{"formula": "IrAl", "sg": "#221", "case": "freestanding [111]-oriented nanowire, 1.56 nm in diameter,, 74 atoms per repeat, as Al37Ir37, 300 K, current along the wire", "xc": "PBEsol + non-self-consistent spin-orbit coupling on rescaled r2SCAN geometries", "remark": "not checked against measurements; the k-mesh may miscount a channel", "ballistic conductance Gb [G₀]": 6.29, "G_ballistic/A [×10¹⁵ S/m²]": 0.255, "bulk-normalized ballistic conductance per area": 0.822, "(σ/τ)/(σ/τ)_bulk at equal constant τ": 0.197}
{"formula": "RuAl", "sg": "Pm-3m", "case": "free-standing 0.98 nm diameter [110] nanowire, 24 atoms per repeat, as Al12Ru12, 300 K, current along the wire", "xc": "PBEsol on rescaled r2SCAN geometries", "remark": "not checked against measurements", "ballistic conductance Gb [G₀]": 7.37, "G_ballistic/A [×10¹⁵ S/m²]": 0.760, "bulk-normalized ballistic conductance per area": 0.555, "(σ/τ)/(σ/τ)_bulk at equal constant τ": 0.351, "percentage of ballistic conductance carried by majority-spin electrons [%]": 45}
{"formula": "RhSi", "sg": "#62", "case": "freestanding [001]-oriented nanowire, 0.62 nm in diameter,, 14 atoms per repeat, as Rh7Si7, 300 K, current along the wire", "xc": "RPBE on rescaled r2SCAN geometries", "remark": "not checked against measurements", "ballistic conductance Gb [G₀]": 1.03, "G_ballistic/A [×10¹⁵ S/m²]": 0.260, "bulk-normalized ballistic conductance per area": 1.14, "(σ/τ)/(σ/τ)_bulk at equal constant τ": 1.59}
{"formula": "Au", "sg": "#225", "case": "freestanding [110]-oriented nanowire, 1.52 nm in diameter,, 30 atoms per repeat, 300 K, current along the wire", "xc": "r²SCAN", "remark": "not checked against measurements", "ballistic conductance Gb [G₀]": 21.1, "G_ballistic/A [×10¹⁵ S/m²]": 0.907, "bulk-normalized ballistic conductance per area": 1.00, "(σ/τ)/(σ/τ)_bulk at equal constant τ": 0.896}